Calculated properties

A Pd dopant on a Si site in 4H-SiC (#186) (4H polytype, charge -2, spin 1, on the hexagonal site of Si, about C3v symmetry, nucleus: Si with 4 C at 1.80 to 1.90 Å, 3.08 Å from the atom with the most spin, mean of 3 alike) was studied in DD-PBE0 on HSE06 geometries (remark: the ground state is unsure; the isotropic part lacks core polarization), where its isotropic ²⁹Si hyperfine parameter A_iso equals -8.25 MHz and its axial component b of the ²⁹Si hyperfine tensor (A∥ = a + 2b) equals -0.54 MHz. Within r²SCAN on HSE06 geometries, a defect pair of a substitutional Pt atom and a substitutional Zn atom in Si (charge -1, spin 1/2, about Cs symmetry, nucleus: Si with 3 Si at 2.33 to 2.35 Å and 1 Zn at 2.35 Å, 3.9 Å from the atom with the most spin) (remark: sensitive to the k-mesh; rough, as it's sensitive to the k-mesh; the isotropic part lacks core polarization) is found to have an isotropic ²⁹Si hyperfine parameter A_iso of -54.7 MHz and an axial component b of the ²⁹Si hyperfine tensor (A∥ = a + 2b) of -7.32 MHz.